Task: estimate the r2SCAN+rVV10 result for ZrO₂ (polar orthorhombic, No. 29) doped with Nb on 6.25% of cation sites and N on 3.12% of anion sites (cell and ions relaxed to zero stress, single Zr₃₀Nb₂O₆₂N₂ SQS cell) (remark: not checked against measurements).
Answer: cell length a 5.270 Å, b 5.050 Å and c lattice parameter 5.080 Å

Q: What does HSE06 hybrid DFT give for Cu_Sn in alpha-tin monoxide (P4/nmm, No. 129) (remark: a lower state may be missing; a further charge may be stable; this method missed its lab check)?
A: The highest stable charge q is 0.00 e and the lowest stable charge state is -1 e.

Task: estimate the r2SCAN ΔSCF on r2SCAN+rVV10 geometries result for a C atom (in CH3Ga; bonded to 3 H and Ga) of the adsorbed product of the step O-H* + O-GaMe2* → (O)2GaMe* + CH4 (earlier: GaMe3 binds at O-H and loses Me as CH4) on a-SiO₂ functionalized with OH at 4.1 groups/nm² (adsorbate coverage of 0.69 per nm²) (remark: not checked against measurements; one small patch, and a learned potential made the glass; the surface is metastable, as it has a lower form; the product may have lower forms).
Answer: C 1s XPS chemical shift vs. gas-phase Ga(CH3)3 (C bonded to 3 H and Ga) 0.80 eV, initial-state part of the C 1s shift (relative to C bonded to 3 H and Ga in gaseous GaMe3) 1.50 eV and final-state (screening) part of the C 1s shift (relative to C bonded to 3 H and Ga in gaseous GaMe3) -0.70 eV

Q: What does harmonic transition-state theory on r2SCAN+rVV10//rev-vdW-DF2 give for dissociation of adsorbed SiClF₃ into adsorbed SiF₃ and an adsorbed Cl atom on Si-terminated MnP-type RhSi(011) (axes b < a < c) (remark: the same calculation in rev-vdW-DF2 missed its lab check on barriers)?
A: The log10 of the forward rate constant in s⁻¹ at 200 °C is 4.7, the log10 of the forward rate constant in s⁻¹ at 300 °C is 6.0, the log10 of the forward rate constant in s⁻¹ at 400 °C is 6.9, the base-10 logarithm of the per-site reverse rate constant in s⁻¹ at 300 °C and unit coverages is -5.2 and the log10 of the reactive sticking coefficient at 300 °C is -6.7.

Task: estimate the optB88-vdW//rev-vdW-DF2 result for CH₃COH on Rh(111) (remark: the same calculation in rev-vdW-DF2 missed its lab check).
Answer: formation energy (gas-phase references: CH₄, H₂O, H₂) 1.46 eV

Task: estimate the r2SCAN meta-GGA result for B_Si in zirconium disilicide (Cmcm, No. 63) (Si site, Wyckoff 4c, nearest neighbor Si, dNN = 2.39 Å) (remark: not checked against measurements).
Answer: relative formation energy of B (most stable site = 0) under extreme Zr-rich conditions, at which a native defect forms at no energy cost 0.00 eV, relative formation energy of B (most stable site = 0) under extreme Si-rich conditions, at which a native defect forms at no energy cost 0.00 eV and formation energy relative to the most stable B site, at the midpoint of the chemical potential range 0.00 eV

Task: estimate the HSE06 hybrid DFT result for Ti on Si's site next to a vacancy of C in 4H-SiC (P63mc) (on the hexagonal site of C and the quasi-cubic site of Si, net spin 1 μB at charge +1 and 0 μB at charge 0) (remark: the spin is unsure).
Answer: configuration-coordinate difference ΔQ between the q = +1 and q = 0 equilibrium geometries 1.30 amu^½ Å and maximum atomic displacement between charge states +1 and 0 0.11 Å

Q: What does transition-state theory on optB88-vdW//r2SCAN+rVV10 give for tris(dimethylamino)silane adsorbed on bare W(110) (1.13 nm² cell) (remark: not checked against measurements)?
A: The Arrhenius activation energy for molecular desorption (250 °C) is 1.75 eV, the log10 k_des (k_des in s⁻¹) for desorption of the intact molecule at 150 °C is 0.7, the log10 k_des (k_des in s⁻¹) for desorption of the intact molecule at 250 °C is 4.8, the log10 k_des (k_des in s⁻¹) for desorption of the intact molecule at 350 °C is 7.4 and the log10 k_des (k_des in s⁻¹) for desorption of the intact molecule at 450 °C is 9.4.

Q: What does optB88-vdW//PBE0-D3(BJ) give for the gas-phase reaction Al(C2H5)2(hfac) → AlH(C2H5)(hfac) + C2H4 (hfac: hexafluoroacetylacetonate) (remark: the same calculation in ωB97M-V missed its lab check on main-group barriers)?
A: The ΔH‡(298 K), single step is 191.5 kJ mol⁻¹.

Task: estimate the transition-state theory on optB88-vdW//r2SCAN+rVV10 result for the reaction [C6H5N]H* + CoCp2 → [C6H5N]Co(C5H5)* + CpH (CoCp2 = bis(cyclopentadienyl)cobalt) at a full inhibitor layer of aniline (bound by aniline → C6H6N* + ½ H2; 2.0 per nm²), less one molecule per cell, on bare Co(0001) surface (surface cell area 1.47 nm², p = 10 Pa) (remark: not checked against measurements; a structure isn't fully relaxed; from a constrained structure, not a true saddle; the final products' energy is unknown; with estimated vibrations).
Answer: log10 of the net turnover frequency in s⁻¹ at 150 °C, neglecting competing reactions -21.8, log10 of the net turnover frequency in s⁻¹ at 250 °C, neglecting competing reactions -17.4 and log10 of the net turnover frequency in s⁻¹ at 350 °C, neglecting competing reactions -14.8

Task: estimate the detailed balance with unit sticking on RPBE//rev-vdW-DF2 result for CH2CHCCH adsorbed on Mo(110) (remark: the same calculation in rev-vdW-DF2 missed its lab check on binding energies).
Answer: log10(k_des/s⁻¹) at 200 °C -19.2, log10(k_des/s⁻¹) at 300 °C -12.5 and log10(k_des/s⁻¹) at 400 °C -7.8

Q: What does r2SCAN meta-GGA give for interstitial Si in alpha-Al2O3 (R-3c) (remark: the spin is unsure; a lower state may be missing)?
A: The local magnetic moment on the Si atom in charge state +3, within its PAW sphere is 0.29 μ_B.

Task: estimate the r2SCAN+rVV10 result for a surface Ru atom (bonded to 2 H and 9 Ru; level with the adsorbate-free surface's top heavy atom) beside the adsorbed product of the step SiH2* → SiH* + H* (earlier: SiH4 dissociates at its bond to H, then the fragment gives H to the face) on pristine Ru(0001) (adsorbate coverage of 0.99 per nm²) (remark: one H had left the Si atom beforehand, which the equation doesn't show; the product may have lower forms).
Answer: ruthenium–hydrogen bond length 1.90 Å, minimum bond distance r_min(Ru–Ru) 2.60 Å and largest bonded Ru–Ru distance 2.74 Å

Q: What does r2SCAN meta-GGA give for vacancy-assisted Mo migration in tungsten disilicide (I4/mmm, No. 139) (replacing tungsten, with a tungsten-site vacancy as its partner) (remark: this method missed its lab check; may not be converged with the cell's size; a structure wasn't relaxed in its final electronic state; an upper bound)?
A: The activation energy of diffusion at a fixed vacancy concentration is 7.18 eV.

Task: estimate the LAK on r2SCAN geometries result for an O atom (neighbours Ga at 1.87 Å (which has 3 O), Zn at 2.00 Å (4 O), Ga at 2.03 Å (5 O), In at 2.25 Å (5 O); 2.85 Å from the defect) at an O vacancy (charge +1; the missing O was bonded to 1 In, 1 Ga and 2 Zn; nearest metals Ga at 1.8 Å, In at 2.3 Å, Zn at 2.3 Å, Zn at 2.5 Å and Zn at 3.4 Å) in amorphous indium gallium zinc oxide with an atomic ratio of In:Ga:Zn = 4:1:1 (remark: a learned potential made the glass; it may ionize in a larger cell; this form is never the stable one in HSE06).
Answer: local s spin magnetization inside the PAW sphere 0.005 electrons and p-projected spin density integrated over the atomic PAW sphere 0.050 electrons

Task: estimate the B3LYP-D4/C-PCM result for the third transition state in the aqueous cleavage of the Si-N bond of SiH-NH at a corner of the cage Si4(NH)6, whose other corners bear H (a cluster model of silicon nitride) by F⁻ (3 further explicit waters, etchant at 1 mol/L, associative path; at this point: Si-N breaks).
Answer: Si–N distance to the leaving group 2.504 Å and abs(ν_imag) 106 cm^-1

Task: estimate the PBEsol on rescaled r2SCAN geometries result for a free-standing 1.16 nm thick (100) film of Ir (Fm-3m) (6 atomic layers, with 6.7 Cl atoms/nm² adsorbed in an ordered layer on the top face, 300 K, current along [001]) (remark: not checked against measurements).
Answer: ballistic conductance per unit width at E − EF = -0.2 eV 21.7 G₀/nm, ballistic conductance per unit width at E − EF = -0.1 eV 20.2 G₀/nm, ballistic conductance per unit width at E − EF = +0.1 eV 19.4 G₀/nm and ballistic conductance per unit width at E − EF = +0.2 eV 19.1 G₀/nm

Q: What does ωB97M-V//ωB97X-D3(BJ) give for the gas-phase dissociation Ga(O)Me⁻ → GaO⁻ + CH3 (remark: not checked against measurements)?
A: The dissociation energy (T = 0 K) is 0.88 eV.

Task: estimate the transition-state theory on PBEsol with r2SCAN+rVV10's prefactor result for a single Cu adatom on Ta(110) with W in a quarter of its top layer (remark: not checked against measurements; the added element's arrangement is assumed).
Answer: adatom hop rate per path along the easy diffusion direction at 25 °C 2000 s⁻¹, adatom hop rate per path along the easy diffusion direction at 100 °C 120000 s⁻¹, adatom hop rate per path along the easy diffusion direction at 250 °C 1.3e+07 s⁻¹ and adatom hop rate per path along the easy diffusion direction at 400 °C 1.8e+08 s⁻¹

Task: estimate the HSE06+rVV10 on r2SCAN+rVV10 geometries result for single Nb atom on freestanding monolayer h-BN with a divacancy (remark: not checked against measurements; leaving the opening costs more).
Answer: through-sheet diffusion barrier from where the atom lands 1.12 eV

Task: estimate the r2SCAN+rVV10 result for the reaction HfCl4 → HfCl3* + Cl* at a full inhibitor layer of bis(dimethylamino)dimethylsilane (bound by SiMe2(NMe2)2 → SiC4H12N* + C2H6N*; 1.1 per nm²) on clean TiN(100) (surface cell area 1.78 nm²) (remark: not checked against measurements; its electronic state is in doubt).
Answer: surface reaction barrier starting from the adsorbed state 0.66 eV

Q: What does HSE06 hybrid DFT give for an O vacancy near the interface of amorphous Al2O3 on amorphous SiO2 (1.2 Å into the amorphous Al2O3 from interface 2, at a site bonded to 2 Al) (remark: one site in one model; includes a wider rearrangement of the stack; not converged with the cell's size; a lower structure may be missing; this method missed its lab check; includes rebonding)?
A: The configuration-coordinate difference ΔQ between the +2 and 0 charge states is 21.7 amu^½ Å.

Q: What does HSE06-D3(BJ)//r2SCAN+rVV10 give for the reaction C5H13O3Si* + H* → C5H14O3Si at a full inhibitor layer of trimethoxy(propyl)silane (bound by Si(nPr)(OMe)3 + H* → SiC5H13O2* + CH4O; 2.5 per nm²) on amorphous HfO₂ with 6.7 OH per 100 Å² of surface (surface cell area 1.19 nm²) (remark: r2SCAN+rVV10 missed its lab check on layers' densities and losses; a higher saddle may lie on the way; one patch of a glass that a learned potential made)?
A: The barrier height is 1.13 eV.

Q: What does PBEsol ΔSCF on HSE06 geometries give for an O atom (bonded to 2 Si at 1.60 to 1.70 Å with an angle of 152°; 2.3 Å from the defect's centre; 1.0 Å into the amorphous SiO2 from the Si/SiO2 interface at the channel's upper face) at interstitial H (charge -1; 0.9 Å into the amorphous SiO2 from the Si/SiO2 interface at the channel's upper face) in a stack of (001) silicon with HfO₂ over an interlayer of SiO₂ (remark: atoms' shifts narrowly missed their lab check; one small model of the interface)?
A: The O 1s BE shift vs. the same atom without the defect is -0.93 eV, the O 1s core-level shift in the initial-state approximation, with respect to the same atom in the absence of the defect is -0.90 eV and the final-state component of the O 1s CLS vs. the same atom in the defect-free cell is -0.03 eV.

Task: estimate the ωB97M-V//r2SCAN+rVV10 result for the reaction O-H* + HfCp(OMe)3 → O-Hf(C5H5)(OMe)2* + MeOH (HfCp(OMe)3 = (cyclopentadienyl)trimethoxohafnium) on a-WO₃ surface (4.1 OH nm⁻²) representing the native oxide of tungsten (surface cell area 1.46 nm²) (remark: not checked against measurements; one patch of a glass that a learned potential made).
Answer: reaction energy to the adsorbed products, relative to the separated reactants -1.91 eV, E(separated products) − E(separated reactants) -1.80 eV and byproduct desorption energy, E_des 0.11 eV

Task: estimate the HSE06 (relaxed in HSE06) result for Cl_O in a-InGaZnO₄ (cooling rate 3 K/ps) (site-averaged) (remark: a learned potential made the glass; not checked against measurements).
Answer: V_O filling energy per ½Cl₂ (charge 0 vacant, +1 occupied, εF at the CBM, negative if energy is released) -1.59 eV and V_O filling energy per ½Cl₂ (charge +2 vacant, +1 occupied, εF at the CBM, negative if energy is released) -1.73 eV

Task: estimate the ωB97X-D3(BJ) result for the TiF₄···SiH₃N(CH₃)₂ reactant complex on the gas-phase ligand-exchange pathway to Ti(N(CH₃)₂)F₃ + SiH₃F (spin multiplicity 1).
Answer: interatomic distance R(Ti-F) for the bond cleaved during the reaction 1.78 Å, Mayer bond order of the Ti–F bond broken in the reaction 0.89, interatomic distance R(Si-N) for the bond cleaved during the reaction 1.79 Å, Mayer bond order of the Si–N bond broken in the reaction 0.87, titanium–nitrogen distance for the bond that the reaction forms 2.31 Å and MBO of the Ti–N bond that forms in the reaction 0.37

Q: What does HSE06 on r2SCAN+rVV10 geometries give for an AbA BcB CaC BcB stacked WS₂ multilayer (layer number N = 4) (stacking sequence read from the bottom up, capital letters denote anions) (remark: not checked against measurements)?
A: The difference in mean electrostatic potential at the atomic sites (layer 2 minus layer 1, counted from the bottom) is -41.9 mV, the difference in mean electrostatic potential at the atomic sites (layer 3 minus layer 2, counted from the bottom) is -48.8 mV and the difference in mean electrostatic potential at the atomic sites (layer 4 minus layer 3, counted from the bottom) is 41.4 mV.

Q: What does r2SCAN+rVV10 with HSE06 band edges give for Sb_Se in cristobalite-like germanium diselenide (I4̄2d, No. 122) (remark: this method missed its lab check)?
A: The highest stable charge q is 1 e and the lowest stable charge state is -1 e.

Task: estimate the rev-vdW-DF2 result for MoO2I adsorbed on Si-terminated hexagonal MoSi2(10-11) (remark: this method missed its lab check).
Answer: adsorption energy E_ads (negative = bound) -4.93 eV and formation energy taking Mo(s), HI(g), H₂O(g) and H₂(g) as the reference states -3.18 eV

Task: estimate the GGA-PBEsol result for Cl on the Ni sublattice at the Σ9 (221)[11̄0] symmetric tilt GB of CsCl-ordered NiAl (1 solute atom per 0.74 nm²) (remark: not checked against measurements; the fracture surfaces are metastable; a lower, rearranged form isn't counted; the cut leaves faces that lie above the crystal's plain ones).
Answer: change in Griffith work of interfacial separation per solute atom (Rice-Wang, negative if embrittling), solute kept at the site where cleavage finds it -4.35 eV

Task: estimate the ωB97X-D3(BJ) result for gaseous Ge(iPr)Cl3⁺ (doublet, cation of: trichloro(isopropyl)germane).
Answer: germanium–carbon distance (centre to ligand) 2.250 Å, germanium–chlorine distance (centre to ligand) 2.079 Å, carbon–germanium–chlorine angle 103 °, smallest chlorine–germanium–chlorine angle 114 ° and max. bond angle Cl-Ge-Cl 116 °